Computed values

compound; symmetry; system; method; remark; result
monoclinic AgBS2; #15; -; HSE06+D3; -; atomic volume 19.7 Å3/atom
LiTaSe2; P-6m2; -; r2SCAN meta-GGA; -; atomic volume 18.6 Å3/atom
tetragonal Ir4Mn; #87; -; PBEsol+DMFT; not the ground state; calculated band gap Eg 0.00 eV
BeZn2CdS4; P-42m; -; r2SCAN meta-GGA; -; atomic volume 19.5 Å3/atom
LT-PtTiGe; -; +1.5% uniaxial strain along [110], other dimensions held; DFT (PBEsol); -; calculated band gap Eg 0.82 eV
MgCd2ZnSe4; P-42m; -; HSEsol; -; atomic volume 25.9 Å3/atom
triclinic Bi4O7; #2; +2% biaxial strain in the (001) plane, other dimensions held; DFT (PBEsol); without LO-TO splitting; highest Γ-point phonon frequency 604 cm^-1
TaMoRu3Ag3; P-6m2; -; PET-OMAD-S (machine-learned potential); without LO-TO splitting; highest Γ-point phonon frequency 242 cm^-1
tetragonal Au3AsSe4; #121; -; DFT-LDA; -; mean density of states in a window of roughly ±0.4 eV centred on EF 0.491 states/eV per atom
Pt2CdGa; P4/mmm; -; r2SCAN meta-GGA; -; bulk modulus B0 172 GPa
KAgZnSeS; P-1; -; r2SCAN meta-GGA; -; E_f -0.85 eV atom⁻¹
orthorhombic Ti2ScN; #65; -; PET-MAD-S 1.6 (machine-learned potential); -; frequency of the lowest Γ-point optical mode (negative values denote imaginary frequencies) 207.6 cm^-1
tetragonal CdLi2SiSe4; #82; -2.4% uniaxial strain along [100], other dimensions held; r2SCAN meta-GGA; -; "E_strained − E_unstrained 2.260 meV atom⁻¹; uniaxial stress (tension positive) -1.255 GPa"
Zr2Co2Ag; Immm; +1.5% biaxial strain in the (001) plane, other dimensions held; HSE06 hybrid DFT; doubtful: it relaxed to a cell whose proportions differ from the given one's by over 8%; "mean density of states in a window of roughly ±0.2 eV centred on EF 0.543 states/eV per atom; DOS spin polarization near EF -7.92 %; largest single-site spin moment (m_max) 1.751 μ_B; E_strained − E_unstrained 5.792 meV atom⁻¹; average of the two in-plane principal stresses (tension taken as positive) 3.404 GPa"
Hf3VP4; P3m1; -; DFT-LDA; doubtful; largest single-site spin moment (m_max) 0.000 μ_B
cubic AlCu2Ni; #216; -; HSE12s; without LO-TO splitting; highest Γ-point phonon frequency 296 cm^-1
AuInSb; P3m1; -; DFT (PBEsol); without LO-TO splitting; highest Γ-point phonon frequency 125 cm^-1
hexagonal AlPdNb; #194; on the lattice of NbPdGa; mBEEF; -; mean density of states in a window of roughly ±0.2 eV centred on EF 0.650 states/eV per atom
trigonal Ca2BaBr6; #162; +2.4% uniaxial strain along [0001]; HSE06 hybrid DFT; without LO-TO splitting; highest Γ-point phonon frequency 207 cm^-1
rhombohedral magnesium germanium nitride (MgGeN2); #166; -2% biaxial strain in the (10-10) plane; r2SCAN meta-GGA; -; atomic volume 9.1 Å3/atom
Cd2HgZnS4; P3m1; -; BLYP; -; atomic volume 26.5 Å3/atom
monoclinic VNb3Ta2AsP5; #8; -; vdW-DF3-opt2; doubtful: it includes the strain energy of another functional's geometry; E_f -0.91 eV atom⁻¹
IrNiIn4; P4/mmm; on the lattice of IrNiSn4; PBEsol+DMFT; -; "highest long-lived on-site d-electron moment in the paramagnetic (PM) phase 0.036 μ_B; max. instantaneous d moment 0.936 μ_B; mass enhancement m*/m 1.063"
SnSc4Te7; P-3m1; -; vdW-DF2; -; E_f -1.03 eV atom⁻¹
hexagonal BeLiP; #187; -; PET-OMat-S (machine-learned potential); doubtful: it relaxed to a cell whose proportions differ from the given one's by over 8%; "C11 -161.1 GPa; C12 347.0 GPa; C13 25.45 GPa; C33 144.5 GPa; C44 -35.10 GPa"
tetragonal GaRh4Mg2Si; #123; -; MACE-MPA-0 (machine-learned potential); -; E_f -0.75 eV atom⁻¹
rhombohedral B5PAsSb3; #160; -; CHGNet 0.3.0 (machine-learned potential); -; frequency of the lowest Γ-point optical mode (negative values denote imaginary frequencies) 47.49 cm^-1
orthorhombic Al5Zn3; #65; -; TM; -; calculated band gap Eg 0.00 eV
orthorhombic InScN2; #38; -; PBE0; -; calculated minimum direct band gap 2.901 eV
tetragonal Au2IrHf; #123; -; PET-OMAD-S (machine-learned potential); -; "C44 97.39 GPa; Poisson's ratio (Voigt–Reuss–Hill average) 0.347; longitudinal wave speed cL in a polycrystal 3.947 km/s; aggregate shear-wave velocity VS 1.909 km/s; Debye temperature from elastic wave velocities 250.7 K"
tetragonal In2Sc4Y2PN; #139; -; rev-vdW-DF2; -; atomic volume 21.8 Å3/atom
TaFeRh2; P4/mmm; on the lattice of TaRuRh2; DFT (PBEsol); -; net spin moment 0.45 μB/atom